(221)-oriented Zr2N surface [P4_2/mnm] | DFT-r2SCAN | workfunction: 3.15 eV
CuMnTiS4 [Imma], (011) surface | DFT-r2SCAN | workfunction: 4.55 eV
(01-13)-oriented 1T-SiTe2 surface | r²SCAN+rVV10 | workfunction: 4.92 eV
MgAg3In3 [R-3], (01-12) surface | DFT-r2SCAN | workfunction: 3.91 eV
(010)-oriented HfTi2C3 surface [Immm] | DFT-r2SCAN | workfunction: 4.41 eV
(114)-oriented TaMo4 surface [I4/mmm] | DFT-r2SCAN | workfunction: 3.89 eV
(102)-oriented TbFe2Ge2 surface [I4/mmm] | DFT-r2SCAN | workfunction: 3.80 eV
CeIrAl4Si2 [P4/mmm], (102) surface | DFT-r2SCAN | workfunction: 4.25 eV